Computed values

According to MACE-MPA-0 (machine-learned potential), PtPdSi2 (Cc) (remark: without LO-TO splitting) has an ω<sub>max</sub>(Γ) of 350 cm-1. At the rev-vdW-DF2 level, SnCdGe<sub>2</sub>O<sub>4</sub> (Cm, no. 8) shows a V/N of 14.7 Å3/atom. At the PBE level, PdPtRb<sub>4</sub>F<sub>12</sub> (R-3m, no. 166) (at 6 GPa) shows a relative volume change of -19.28 %. According to PBEsol, GeSiO<sub>4</sub> (C2, no. 5) (-2% biaxial strain in the (001) plane) has a computed min. direct gap of 4.381 eV. At the PBE level, AlGaCo<sub>2</sub> (P4/mmm, no. 123) (+1.6% biaxial strain in the (100) plane) shows a N(E) within ~0.2 eV of E<sub>F</sub> of 0.563 states/eV per atom, an average Fermi velocity of 2.521 10⁵ m/s, a strain energy of 4.573 meV per atom and an average in-plane normal stress (+ tensile, − compressive) of 4.035 GPa. At the PBEsol level, Al<sub>3</sub>Cu (C2/m, no. 12) (+2.4% uniaxial strain along [100]) (remark: without LO-TO splitting) shows an ω<sub>max</sub>(Γ) of 355 cm-1. According to revPBE, Mo<sub>3</sub>WN<sub>4</sub> (P-6m2, no. 187) has a DOS at the Fermi level of 0.341 states/eV per atom. At the LDA level, hexagonal-diamond Ge (P63/mmc) (+2.4% biaxial strain in the (0001) plane) shows a strain energy of 13.31 meV per atom and an average in-plane normal stress (+ tensile, − compressive) of 3.926 GPa.